compound; space group; system; method; remark; result
wurtzite AlN; P63mc; O on N's site next to Zr on Al's site, charge 0, spin 1, about Cs symmetry, nucleus: N with 4 Al at 1.91 to 1.93 Å and 1 Zr at 2.69 Å, 2.69 Å from the atom with the most spin; r²SCAN on HSE06 geometries; "the ground state is unsure; in a test radical the isotropic part was over 25% off the all-electron value"; "¹⁴N isotropic hyperfine coupling constant 11.7 MHz; ¹⁴N dipolar HFCC A_dip (A∥ = A_iso + 2A_dip) -0.88 MHz"
initially bare cubic TaN(100), then modified (added F: 7.8 per nm²); -; recoil ejection of F from the surface, kick along the outward normal to the F atom, which has 1 F-Ta bond to the surface and is outermost, 0.77 nm² cell at 0 K; r²SCAN molecular dynamics; "not checked against measurements; r2SCAN probably overstates the slab's magnetism; from the kinematics of one elastic head-on hit from behind, so not a sputtering threshold"; "He ion energy required to give the threshold recoil in a head-on elastic collision 10.4 eV; Ne ion energy required to give the threshold recoil in a head-on elastic collision 5.97 eV; Ar ion energy required to give the threshold recoil in a head-on elastic collision 6.83 eV; Kr ion energy required to give the threshold recoil in a head-on elastic collision 9.90 eV; Xe ion energy required to give the threshold recoil in a head-on elastic collision 13.5 eV; minimum incident electron energy to transfer the threshold recoil energy 49.3 keV"
monoclinic InGaZnO₄; P2/m, no. 10; lithium–magnesium defect pair (Li_Zn–Mg_Zn), Ga and Zn ordered in rows, charge +1, spin 1, about Cs symmetry, nucleus: Mg with 5 O at 1.97 to 2.17 Å, part of the defect, 4.11 Å from the atom with the most spin; HSE06 hybrid DFT; the isotropic part lacks core polarization; "²⁵Mg isotropic hyperfine coupling constant 0.09 MHz; axial component b of the ²⁵Mg hyperfine tensor (A∥ = A_iso + 2b) -0.05 MHz"
pyridine on the bare TaC(100) surface; -; coverage 0.78 per nm², intact; vdW-DF2; the same calculation in r2SCAN+rVV10 missed its lab check; adsorbate binding energy Eb (more negative = stronger binding) -1.10 eV
amorphous oxide of In and Zn in the atomic ratio 5:1; -; "In atom (bonded to 6 O; 3.64 Å from the defect) (the higher in shift of 2 such) at an O vacancy (charge 0; the missing O was bonded to 3 In; nearest metals In at 1.6 Å, In at 1.9 Å, In at 2.1 Å, In at 3.6 Å and In at 3.6 Å)"; r2SCAN meta-GGA; "not checked against measurements; a learned potential made the glass; with the core hole its sign may differ"; "initial-state contribution to the In 1s binding energy shift from the average over In atoms in the defect-free film 0.17 eV; In 1s binding energy shift in the initial-state approximation, relative to the same atom without the defect -0.10 eV"
amorphous In-Zn oxide (In:Zn = 1:2); -; "In atom (bonded to 6 O; 3.61 Å from the defect) at an O vacancy holding one H (charge -1; as H on metal; the missing O was bonded to 4 Zn; nearest metals Zn at 1.7 Å, Zn at 1.7 Å, Zn at 1.9 Å, Zn at 2.3 Å and Zn at 3.2 Å)"; HSE06 on r²SCAN geometries; "such values missed their lab check, which had only other elements; a learned potential made the glass; it may ionize in a larger cell; metals trap two of the electrons, and in HSE06 such forms are almost never as stable as charge +1"; indium-115 quadrupolar coupling C_Q -157 MHz
H interstitial defect near the Al₂O₃–In₀.₅Ga₀.₅As(110) interface; -; 0.1 Å into the amorphous Al2O3 from interface 2, the lower (110) face of In0.5Ga0.5As against Al2O3, bonded to 1 As at charge +1, bonded to 1 As at charge -1; HSE06 hybrid DFT; "one site in one model; one charge is only metastable; not converged with the cell's size; this method missed its lab check; includes rebonding"; ΔQ (0/-1) 18.8 amu^½ Å
intermediate in the aqueous cleavage of the Si-O bond of Si(CH3)(OH)2-OSiH3 (a cluster model of a low-k organosilicate) by acid hydrolysis with H3O⁺; -; "6 further explicit waters, etchant at 1 mol/L, associative path; at this point: adduct"; ωB97M-V/SMD//B3LYP-D4; -; "Si–O(leaving group) Wiberg bond index 0.35; IAO partial charge of the central Si 1.78 e; q_IAO(leaving O) -0.84 e"
intermediate of the gas-phase ligand exchange Ti(N(CH3)2)4 + SiH2I2 → Ti(N(CH3)2)3I + SiH2IN(CH3)2; -; singlet, with both the old and the new bonds; ωB97X-D3(BJ); -; "silicon–nitrogen distance for the bond that the reaction forms 1.96 Å; Mayer bond index of the Si-N bond that the reaction creates 0.63"
amorphous oxide of In and Ga in the atomic ratio 2:1; -; "O atom (of a hydroxyl; neighbours In at 2.09 Å (which has 6 O), In at 2.32 Å (6 O), In at 2.39 Å (7 O); H at 0.986 Å; 0.99 Å from the defect) at interstitial H (charge -1; as a hydroxyl; nearest metals In at 2.1 Å, In at 2.4 Å, In at 2.4 Å, In at 2.7 Å and In at 2.8 Å)"; LAK ΔSCF on r²SCAN geometries; "a learned potential made the glass; the structure isn't a minimum in HSE06; it may ionize in a larger cell; metals trap two of the electrons, and in HSE06 such forms are almost never as stable as charge +1; without the cell's charged background, about 0.2 eV higher per unit of positive charge"; O 1s chemical shift in binding energy, referenced to the average of all O sites in the defect-free film 0.97 eV
reaction SiH3CH3* → CH3* + SiH3* on Ru/Si-terminated CsCl-type RuSi(110) precovered with 2.1 tmm per nm²; -; 0.97 nm² cell, tmm: trimethylenemethane; rev-vdW-DF2; "this method missed its lab check on clean surfaces' barriers; the surface itself rearranges"; "Ea of the reverse step, with the products adsorbed apart as the reference 1.71 eV; transition-state energy relative to the gas-phase reactant 0.55 eV; change in apparent activation energy relative to the clean surface, both measured from the gas phase 0.81 eV"
amorphous-phase GeS₂; -; one N2 molecule, at one cell's bottleneck, centred 2.45 Å from the nearest atom of the undisturbed glass, closest contact N to S 3.10 Å, at the transition state; r²SCAN+rVV10; "a learned potential made the glass; the top is approximate, as no saddle converged"; "atoms-in-molecules (AIM) net molecular charge -0.05 e; intramolecular bond distance 1.113 Å; maximum displacement d_max of any glass atom 0.82 Å; glass strain energy 0.39 eV"
Zn/Nb-substituted BaTiO₃ in the perovskite structure (1 Ti-site Zn and 2 Ti-site Nb per 8 f.u.); -; lowest arrangement found, stress-free, space group Cm, pseudocubic axes a ≤ b ≤ c; DFT-LDA; "not checked against measurements; the cell is polar, so this may be a frozen ferroelectric's response; includes local shifts around the defects"; ionic polarisation (point-charge model, formal valences) 12.7 μC/cm2
diamond cubic Si; Fd-3m; Zn on Si's site next to interstitial Ni, charge -1, spin 1/2, about Cs symmetry, nucleus: Si with 1 Ni at 2.30 Å and 4 Si at 2.35 to 2.45 Å, 2.3 Å from the atom with the most spin; r²SCAN on HSE06 geometries; -; integrated spin magnetization in the atom's Voronoi volume 0.062 electrons
gaseous Sc(OEt)3; -; name: triethoxoscandium; B2GP-PLYP-D3(BJ)//ωB97X-D3(BJ); not checked against measurements; "ionization energy without geometry relaxation 9.45 eV; ionization energy (adiabatic) 8.81 eV; EA (vertical) 0.08 eV; adiabatic electron affinity (EA_a) 0.20 eV; vertical electron detachment energy of the anion 0.62 eV"
AlSb; F-43m; recoiling Al atom, bonded to 4 Sb, 144-atom cell at 0 K, kicked about 3° off [111], 3° from pointing at a bonded neighbour, on a line that passes 0.1 Å from the Sb atom 2.7 Å ahead, one trajectory after a recoil of 13.1 eV; r²SCAN molecular dynamics; -; "E_pot(t = 408.19 fs) − E_pot(perfect crystal) 8.07 eV; E_pot(t = 607.85 fs) − E_pot(perfect crystal) 7.78 eV; E_pot(t = 914.64 fs) − E_pot(perfect crystal) 7.07 eV"
amorphous oxide of Ga and Zn in the atomic ratio 2:1; -; "O atom (bonded to 2 Ga and 1 Zn; 2.56 Å from the defect) at an O vacancy (charge +2; the missing O was bonded to 2 Ga and 1 Zn; nearest metals Zn at 1.7 Å, Ga at 2.2 Å, Ga at 2.6 Å, Ga at 3.1 Å and Zn at 3.1 Å)"; r2SCAN meta-GGA; "not checked against measurements; a learned potential made the glass; includes a lasting rearrangement of the glass; without the cell's charged background, about 0.2 eV higher per unit of positive charge; with the core hole its sign may differ"; "initial-state contribution to the O 1s binding energy shift from the average over O atoms in the defect-free film 0.22 eV; O 1s binding energy shift in the initial-state approximation, relative to the same atom without the defect 0.21 eV"
Si0.5Ge0.5(100)-(2×1), with one H on each dimer atom; -; etch step (*Ge)(*Si)(*SiH)GeF + HF(g) → (*Ge)(*Si)GeF2 + *SiH2 (HF breaking the Ge-Si dimer bond), at the Ge that starts bonded to F at 1.77, Si at 2.40, Si at 2.46 and Ge at 2.44 Å, whose 2.46 Å bond breaks, 1.22 nm² cell; r²SCAN+rVV10; "its k-points omit Γ, so the gap may be too wide; one random arrangement of the alloy"; "position of the slab's highest filled level prior to reaction, with the vacuum level set to zero -5.38 eV; energy of the lowest unoccupied state of the initial slab, referenced to vacuum -3.73 eV"
monoclinic-phase (001) HfO₂ on top of a-SiO₂; -; "O atom (bonded to 2 Si at 1.58 to 1.70 Å with an angle of 133°; 3.1 Å from the defect's centre; 2.8 Å into the amorphous SiO2 from the interface) at an O vacancy with added 2 F (charge -2; 0.2 Å into the amorphous SiO2 from the interface) in a stack"; HSE06 hybrid DFT; "one small model of the interface; atoms move off their sites"; O IAO charge (ground state) -0.92 e
low-density amorphous SiO₂ network; -; reaction Si-O + HCl → Si-Cl + H-O of one molecule with one Si-O bond, at one 1.62 Å bond picked as typical, with the attacked Si bonded to 4 O, and the leaving O to 2 Si at an angle of 123° to the bond; PBE0-D3(BJ) on r²SCAN+rVV10 geometries; the glass is a bond-switching model; "calculated band gap at Γ of the host cell before the molecule is added 8.24 eV; calculated band gap Eg of the simulation cell (Γ point, pre-reactive complex) 7.75 eV; calculated HOMO–LUMO gap of the transition-state cell at Γ 7.21 eV; calculated supercell band gap at Γ in the product state 7.82 eV"
Sb-for-Ti substitution in amorphous TiB₂; -; mean over sites; r2SCAN meta-GGA; "not checked against measurements; a learned potential made the glass; some hops differ from the host atom's; only 2 sites gave a value; sites were chosen for an easy hop of the host's atom"; "binding energy to a neighboring Ti vacancy (positive = attractive) 0.83 eV; vacancy-hop activation energy relative to Ti self-diffusion (migration barrier difference minus binding energy) -1.03 eV"
a-In–Ga–Zn–O with cation ratio In:Ga:Zn = 2:1:3; -; "O atom (bonded to 1 In, 1 Ga and 1 Zn; 2.98 Å from the defect) (the lower in coupling of 2 such) at an O vacancy (charge 0; the missing O was bonded to 3 In and 1 Zn; nearest metals Zn at 1.9 Å, In at 1.9 Å, In at 2.1 Å, In at 2.3 Å and Ga at 3.3 Å)"; HSE06 on r²SCAN geometries; "such values missed their lab check; a learned potential made the glass"; ¹⁷O NMR quadrupolar coupling parameter C_Q 5.04 MHz
Ga on Si's site near the interface of amorphous SiO2 on amorphous InGaZnO4; -; 1.8 Å into the amorphous SiO2 from interface 2, at a site bonded to 4 O; HISS; "one site in one model; a metastable level in HSE06; involves a charge at which the stack's own anions bond to each other; not converged with the cell's size; the same calculation in HSE06 missed its lab check"; defect level (+1/0) above EV of a-InGaZnO₄ 1.45 eV
GaN; -; cadmium–sulfur defect pair (Cd_Ga–S_N), charge +1, spin 1/2, about C1 symmetry, nucleus: N with 3 Ga at 1.94 to 1.95 Å and 1 Cd at 2.21 Å, with the most spin; r²SCAN on HSE06 geometries; in a test radical the isotropic part was over 25% off the all-electron value; "¹⁴N isotropic hyperfine coupling constant 17.9 MHz; ¹⁴N dipolar HFCC A_dip (A∥ = A_iso + 2A_dip) 13.7 MHz"